When a surface Ru atom (bonded to H and 9 Ru, and to C of the adsorbate; 1.2 Å below the adsorbate-free surface's top heavy atom) beside intact adsorbed Pt(MeCp)Me3 on (2×2)-O_hcp/Ru(0001) at θ_O = 0.25 (coverage 0.99 per nm²) is calculated with PBEsol ΔSCF on r²SCAN+rVV10 geometries (remark: its lab check passed, but had no case like this; partly dissociated, with a bond stretched by over 18%), the core-level Ru 3d5/2 binding energy (from the Fermi level, calibrated to one measured line) is 279.70 eV and the core-level Ru 3d5/2 binding-energy shift (relative to the substrate's own line) is -0.29 eV.